[DFT (LDA)] tetragonal Ba₂AgCuO₄ (space group P4/mmm): formation energy = -1.98 eV/atom
[PET-OMAD-S (machine-learned potential)] monoclinic HfTiV₁₀ (space group C2/m): formation energy = 0.08 eV/atom
[DFT (LDA)] hexagonal Y₃NiGa₃Si₂ (space group P-62m) (remark: doubtful: it includes the strain energy of another functional's geometry): formation energy = -0.74 eV/atom
[BEEF-vdW] monoclinic Zr₂VTe₄ (space group C2/m) (remark: doubtful: it includes the strain energy of another functional's geometry): formation energy = -0.70 eV/atom